Compound & Space group & System & Theory & Result \\
\hline
N$_7$NbTi$_6$ & R$\bar{3}$m & at 6 gigapascals & PBE & density of states within about 0.4 eV of the Fermi level 0.422 states/eV per atom \\
LaSi$_4$Ti$_3$ & Pm & (010) biaxial strain, ε = -3.6% & r2SCAN & lattice constant a 5.015 Å; lattice constant b 3.799 Å; lattice constant c 7.146 Å; density 4.819 g/cm³; mean distance to the nearest neighbour 2.535 Å; shortest distance from Si to its first shell of neighbours 2.411 Å \\